Calculated properties

| formula | space group | theory | magnetic moment per atom [μB/atom] |
|---|---|---|---|
| La2Ti2O7 | P21 | r²SCANh | 0.00 |
| FeCoBeAl | P4mm | r²SCAN | 0.60 |
| Sr2CdIrO6 | P21/c | r²SCAN | 0.00 |
| orthorhombic MgZn2O3 | Immm | r²SCAN | 0.00 |